Computed values

Crystal  Symmetry  Method  Result
Ir5InAl4  P4/mmm  PET-MAD-S 1.6 (machine-learned potential)  GH 103.1 GPa; isotropic Young's modulus in the Voigt–Reuss–Hill (VRH) scheme 263.2 GPa; C11 337.4 GPa; C12 109.3 GPa; C13 149.4 GPa; C33 280.2 GPa
MgIn3O  Pm-3m  MACE-MPA-0 (machine-learned potential)  GH 10.69 GPa; isotropic Young's modulus in the Voigt–Reuss–Hill (VRH) scheme 27.72 GPa; C11 61.01 GPa; C12 3.58 GPa; C44 4.70 GPa; polycrystalline Poisson's ratio ν (Hill average) 0.297